compound	space group	functional	result
PbCa₂Br₆	P-31m	r²SCAN+rVV10	volumetric mass density 4.24 g/cm^3; decomposition energy ΔE_d (compound minus competing phases) 23 meV/atom; cohesive energy per atom 3.69 eV atom⁻¹
Mn7NiSi12P	Cc	r2SCAN	volumetric mass density 5.44 g/cm^3; cohesive energy per atom 4.37 eV atom⁻¹